r2SCAN run on trigonal In4PAs2Sb (No. 156), P3m1 order with 10% unlike pairs finished: formation energy = -0.3 eV atom⁻¹
PBEsol run on Mn3Sn (P63/mmc), -0.8% biaxial strain in the (0001) plane finished: unit-cell parameter a = 5.323 Å, c = 4.268 Å, volumetric mass density = 8.993 g/cm³, average distance from each atom to its closest neighbor = 2.483 Å, shortest Sn–neighbor distance in the first coordination shell = 2.665 Å, longest Sn–neighbour distance in the first coordination sphere = 2.712 Å